First-principles data

[DFT-r2SCAN] RuSi2 [#64]: static dielectric constant = 34.4
[DFT-r2SCAN] Be4MgS5 [#4]: static dielectric constant = 7.3
[r2SCAN+rVV10] K6PdTe2 [P-62m]: static dielectric constant = 9.4
[DFT-r2SCAN] O7PVZr [#148]: static dielectric constant = 12.2
[DFT-r2SCAN] F2OPb2 [#132]: static dielectric constant = 17.5
[DFT-r2SCAN] lithium niobite (LiNbO2) [#194]: static dielectric constant = 14.8
[r2SCAN+rVV10] LiZrPdTl [F-43m]: static dielectric constant = 28.0
[DFT-r2SCAN] CdO9Sr3Zn5 [#9]: static dielectric constant = 10.2
[DFT-r2SCAN] NbVO5 [P4]: static dielectric constant = 26.3
[DFT-r2SCAN] thallium(I) hexafluoroantimonate (TlSbF6) [#148]: static dielectric constant = 9.6
[DFT-HSE06] RbHgGeF6 [P-1]: static dielectric constant = 5.5
[DFT-r2SCAN] F6Ga3LiO2 [#164]: static dielectric constant = 7.4